formula  system  functional  remark  ⁷¹Ga quadrupole coupling C_Q (eQV_zz/h) [MHz]
InGaZnO₄ (amorphous, low density, 5.24 g/cm³)  Ga atom (bonded to 5 O at 1.83 to 2.04 Å), undefected host, quenched structure no. 3  HSE06 on r2SCAN geometries  such values missed their lab check; a learned potential made the glass  -26.4